- the gas-phase silylation Ti(N(CH3)2)4 + SiH4 → Ti(N(CH3)2)3(SiH3) + HN(CH3)2: transition-state theory with Eckart tunneling on ωB97M-V//ωB97X-D3(BJ) (remark: not checked against measurements) log10 of the per-collision reaction probability at 100 °C in the high-pressure limit -22.0, log10 of the per-collision reaction probability at 200 °C in the high-pressure limit -18.2, log10 of the per-collision reaction probability at 300 °C in the high-pressure limit -15.6, log10 of the per-collision reaction probability at 400 °C in the high-pressure limit -13.8
- 4H-SiC, Ag-for-Si substitution, at the h site of Si, total magnetic moment 2 μ_B for q = +1 and 3 μ_B for q = 0: DFT (r2SCAN) (remark: such barriers missed their lab check, and real ones can be far lower) hole capture barrier E_b (classical, CCD, initial charge state q = 0) 0.00 eV, Marcus barrier for hole capture in charge state 0 0.00 eV
- (101̄0) face of ruthenium with one carbon atom incorporated substitutionally in its first atomic layer, C moves off-site on relaxation: RPBE on rescaled rev-vdW-DF2 geometries (remark: the same calculation in rev-vdW-DF2 missed its lab check on pure metals) C-on-Ru formation energy E_form (chemical potentials: gas-phase CH₄ − 2 H₂ for C, elemental solid for Ru) 2.79 eV, segregation energy relative to the equivalent site 4.6 Å below the surface (negative if this site is favored) -1.88 eV
- model ruthenium native oxide, disordered RuO₂ on Ru(0001), OH density 3.8 per nm², tricarbonyl(trimethylenemethane)ruthenium adsorbed on a full inhibitor layer of bis(dimethylamino)dimethylsilane (bound by SiMe2(NMe2)2 + H* → SiC4H12N* + C2H7N; 1.9 per nm²), less one molecule per cell,, 1.57 nm² supercell, gas pressure 10 Pa: transition-state theory on r²SCAN+rVV10 (remark: not checked against measurements; one patch of a glass that a learned potential made; with estimated vibrations) log10 of the equilibrium fractional coverage by the intact molecule at 250 °C, ignoring reactions -5.6
- Mo-doped t-ZrO₂ (P42/nmc) with 12.5% of cation sites substituted and 6.25% of cation sites vacant for charge compensation, relaxed lattice parameters and positions (zero stress), one Zr₂₆Mo₄O₆₄ SQS, no configurational averaging: HSE06 on r²SCAN+rVV10 geometries (remark: the same calculation in r2SCAN+rVV10 missed its lab check; the tetragonal cell is distorted, and is tetragonal only on average) ΔE vs. Pca2_1 -3.4 meV per formula unit
- aqueous cleavage of the B-O bond of B(OH)2-OSi(OH)3 (a cluster model of borosilicate glass) by water (helped by ethylenediamine), associative pathway, 3 additional explicit waters, etchant concentration 1 mol/L: PBE0-D3(BJ)/SMD//B3LYP-D4 (remark: this method missed its lab check; the change with temperature is unreliable) common logarithm of the transition-state theory (TST) rate per bond per second in 1 molar etchant at 80 °C 6.2
- ZnInGaO₄ (R3m), Hf-for-In substitution, atoms exchanged with reservoirs of the pure elements: hybrid DFT (HSE06) (remark: a hybrid suits this metal reservoir poorly; not checked against measurements) midgap formation energy -6.28 eV, preferred defect charge q with the electron chemical potential at mid-gap 1 e, formation energy (charge +1, Fermi level at VBM) -7.79 eV
- NMe3 adsorbed on α-cristobalite SiO2(101) with 2.4 OSiMe3 and 2.4 OH per nm², intact molecule, surface coverage 0.61 nm^-2: rev-vdW-DF2//r²SCAN+rVV10 (remark: not checked against measurements; distant slab atoms move, so it may depend on the cell's size; one of several forms of this termination) E_ad (negative values indicate attraction to the surface) -0.56 eV
- gaseous InCl2(OEt), name: dichloro(ethoxo)indium: r²SCAN-D4//ωB97X-D3(BJ) (remark: not checked against measurements; the ion is at best metastable) adiabatic ionization energy (AIE) 9.15 eV
- chromium–xenon neutral-atom pair in isolation, lowest state identified, negative values mean the xenon end is negative: scalar-relativistic r²SCAN electric dipole moment at an internuclear distance of 2.2 Å 3.40 D, electric dipole moment at an internuclear distance of 2.4 Å 3.08 D, electric dipole moment at an internuclear distance of 2.6 Å 2.66 D, electric dipole moment at an internuclear distance of 2.8 Å 2.21 D, electric dipole moment at an internuclear distance of 3 Å 1.77 D, electric dipole moment at an internuclear distance of 3.25 Å 1.27 D
- gas-phase ligand-exchange reaction Rh(CH₂CHCH₂)₃ + SiCl₄ → Rh(CH₂CHCH₂)₂Cl + SiCl₃CH₂CHCH₂: ωB97M-V//ωB97X-D3(BJ) Eckart transmission coefficient for the highest-energy transition state at 100 °C 1, Eckart transmission coefficient for the highest-energy transition state at 200 °C 1, Eckart transmission coefficient for the highest-energy transition state at 300 °C 1, Eckart transmission coefficient for the highest-energy transition state at 400 °C 1
- non-crystalline SiCN hydrogenated to 39 at.% H (cell formula Si₃₆N₂₂C₂₈H₅₄), one Xe atom, most favorable site in one cell, center to nearest glass atom 2.06 Å before insertion, shortest contact after insertion 2.90 Å for Xe–H, no thermal motion: r²SCAN+rVV10 (remark: the glass is a bond-switching model) net charge on the Xe atom by Bader partitioning 0.03 e, Δr_max of the host atoms 1.41 Å, glass-network distortion energy ΔE_dist 0.17 eV
- an isolated pair of neutral Li and Be atoms, lowest electronic state found, relative to the separate atoms: scalar-relativistic CCSD(T) (remark: not checked against measurements) pair potential V(r) at r = 1.2 Å 5.700 eV, pair potential V(r) at r = 1.3 Å 4.360 eV, pair potential V(r) at r = 1.4 Å 3.266 eV, pair potential V(r) at r = 1.5 Å 2.394 eV, pair potential V(r) at r = 1.6 Å 1.720 eV, pair potential V(r) at r = 1.8 Å 0.853 eV
- reaction IrCp(CO)2* + O* → IrCp(CO)* + CO2* on Ir(111): harmonic transition-state theory on optB88-vdW//rev-vdW-DF2 (remark: the same calculation in rev-vdW-DF2 missed its lab check on barriers; only an estimate, as no saddle converged) log₁₀(k_1/s⁻¹), forward step, per site with θ = 1 for each adsorbed reactant, T = 200 °C 5.3, log₁₀(k_1/s⁻¹), forward step, per site with θ = 1 for each adsorbed reactant, T = 300 °C 6.8, log₁₀(k_1/s⁻¹), forward step, per site with θ = 1 for each adsorbed reactant, T = 400 °C 7.9
- cubic In₂O₃, O self-interstitial, charge 0, atom: O with 1 O at 1.50 Å and 3 In at 2.13 to 2.23 Å, bonded to the defect's own O: PBEsol ΔSCF on r²SCAN geometries (remark: such values missed their lab check) O 1s BE shift vs. pristine crystal 2.01 eV
- amorphous In-Ga-Zn-O (In:Ga:Zn = 10:1:1), In atom (bonded to 5 O; to 6 O without the defect; 2.46 Å from the defect) at interstitial H (charge -1; as H on metal; nearest metals In at 1.9 Å, In at 2.2 Å, In at 2.5 Å, In at 3.4 Å and In at 3.6 Å): DFT (r2SCAN) (remark: such values missed their lab check, which had only other elements; a learned potential made the glass; usually not the lowest form at this charge; includes a lasting rearrangement of the glass) ¹¹⁵In C_Q -117 MHz, EFG tensor asymmetry 0.33
- gaseous GeMe3(NMe2), name: (dimethylamino)trimethylgermane: ωB97M-V without VV10//ωB97X-D3(BJ) μ 0.66 D
- 1L α-In₂Se₃, at +2% biaxial strain, uniform polarization reversal at fixed lattice, starting with the fourfold metal below and sixfold above, s is the path length over all atoms: r²SCAN+rVV10 (remark: not checked against measurements) vacuum-to-vacuum electrostatic potential step (top minus bottom, s = 2.01 Å) -0.58 V, vacuum-to-vacuum electrostatic potential step (top minus bottom, s = 2.3 Å) -0.33 V, vacuum-to-vacuum electrostatic potential step (top minus bottom, s = 2.55 Å) 0.00 V
- tetragonal (P42/nmc) ZrO2 with Lu on 6.25% of the cation sites and compensating vacancies on 1.56% of the O sites, stress-free, one quasi-random Zr30Lu2O63 cell: HSE06 on r²SCAN+rVV10 geometries (remark: the same calculation in r2SCAN+rVV10 missed its lab check) ΔE vs. Pca2_1 8.3 meV per formula unit
- the aqueous cleavage of the Si-C bond of Si(OH)3-CH2SiH3 (a cluster model of SiC or SiCO) by acid hydrolysis with H3O⁺, 3 further explicit waters, etchant at 1 mol/L, dissociative path: ωB97M-V/SMD//B3LYP-D4 (remark: this method missed its lab check; probably too high, as the hydronium must stay beside the bond) free energy of the product complex with respect to the isolated reactants at 25 °C -37.4 kJ/mol
- the gas-phase dissociation CrO2Br2 → CrO2Br + Br: r²SCAN-D4//ωB97X-D3(BJ) (remark: not checked against measurements; the double hybrid and the other functionals disagree) D_0 2.86 eV
- *Al(C₂H₅)(CH₃O) → *Al(CH₃O) + *C₂H₅ on the Al-terminated (110) facet of Al₃Ta: RPBE//rev-vdW-DF2 forward activation barrier from the adsorbed reactant 1.15 eV
- amorphous Hf0.5Zr0.5O2 on amorphous SiO2, model's 2 O atoms bonded to two Si and one Zr in the amorphous SiO2 in a stack: PBEsol on HSE06 geometries (remark: atoms' shifts narrowly missed their lab check; one small model of the interface; includes this model's interface dipole) mean initial-state O 1s core-level shift (CLS), referenced to the average BE inside the a-Hf₀.₅Zr₀.₅O₂ 0.98 eV, minimum O 1s binding energy shift without final-state screening, measured from the average line inside the amorphous Hf₀.₅Zr₀.₅O₂ 0.84 eV, maximum initial-state O 1s XPS chemical shift, measured from the mean peak position inside the amorphous Hf₀.₅Zr₀.₅O₂ 1.12 eV
- Si (Fd-3m) with Sb on 1.85% of the Si sites (9.2×10²⁰ cm⁻³), periodic array of neutral dopants, at the undoped r2SCAN lattice, no spin-orbit coupling: HSE06 on r²SCAN geometries (remark: not checked against measurements) number of conduction-band electrons per donor 1, calculated energy gap of the pure host crystal 1.149 eV